We ran HSE06 on r²SCAN geometries on a Ga atom (bonded to 4 O; 3.59 Å from the defect) at an O vacancy (charge 0; the missing O was bonded to 1 In, 1 Ga and 1 Zn; nearest metals Ga at 1.5 Å, Zn at 1.7 Å, In at 2.3 Å, Zn at 3.0 Å and Zn at 3.2 Å) in amorphous InGaZnO4 of low density (5.24 g/cm³) (remark: such values missed their lab check; a learned potential made the glass; the structure isn't a minimum in HSE06) and found that its ⁷¹Ga quadrupole coupling C_Q (eQV_zz/h) is -15.1 MHz.

When near-interface oxygen vacancy in a-SiO₂/a-InGaZnO₄, structural model 2 (5.4 Å into the amorphous SiO2 from interface 1, total charge 0, reaction: Si-Si + H2O → Si-OH + H-Si) is calculated with RPBE (remark: one path at one site in one model; may include a change elsewhere in the stack; not checked against measurements), the relative energy of the initial state (zero: separated neutral site and H₂O gas molecule) is -0.05 eV, the energy at the top of the minimum-energy path relative to the unreacted neutral site and isolated H₂O is 2.13 eV and the energy change from the isolated neutral site and gaseous H₂O to the final state is 0.14 eV.

When the gas-phase dissociation FeCpH(CO)2⁻ → FeCp(CO)2 + H⁻ is calculated with ωB97M-V//ωB97X-D3(BJ) (remark: not checked against measurements; the double hybrid and the other functionals disagree), the energy of dissociation at 0 K is 1.97 eV.

When an O atom (bonded to 4 In; 2.79 Å from the defect) at interstitial H (charge -1; as H on metal; nearest metals Zn at 1.7 Å, In at 1.9 Å, Zn at 2.3 Å, In at 2.7 Å and In at 3.3 Å) in non-crystalline In–Ga–Zn oxide with [In]:[Ga]:[Zn] = 3:1:1 is calculated with HSE06 on r²SCAN geometries (remark: such values missed their lab check; a learned potential made the glass; usually not the lowest form at this charge; includes a lasting rearrangement of the glass), the ¹⁷O quadrupolar coupling constant C_Q is 1.34 MHz.

We ran r²SCAN-D4//ωB97X-D3(BJ) on the gas-phase dissociative electron attachment e⁻ + AsOBr → AsBr + O⁻ (remark: not checked against measurements) and found that its thermodynamic threshold (T = 0 K) is 3.67 eV.

We ran DFT (r2SCAN) on bcc Mo Σ3 (111)[1-10] symmetric tilt grain boundary containing F solute (one solute per 0.69 nm² of boundary area) (remark: not checked against measurements) and found that its surface segregation energy from a substitutional site in bulk Mo, solute at its most stable site on either fracture surface (negative if bound) is -5.46 eV.

We ran DD-PBE0 on HSE06 geometries on B at the Ga position (B_Ga) in wurtzite GaN (charge +1, spin 1/2, about C3v symmetry, nucleus: Ga with 4 N at 1.93 to 2.05 Å, 5.2 Å from the atom with the most spin, mean of 3 alike) and found that its ⁶⁹Ga quadrupolar coupling constant C_Q is 24.6 MHz and its N↑ − N↓ in the atom's Voronoi cell is 0.001 electrons.

When HfCl(NH₂)₂(g) dissociating to HfCl(NH₂)(g) and NH₂(g) is calculated with B2GP-PLYP-D3(BJ)//ωB97X-D3(BJ) (remark: not checked against measurements; the spin-orbit correction may lower a closed shell slightly too much), the 0 K bond dissociation energy is 4.43 eV.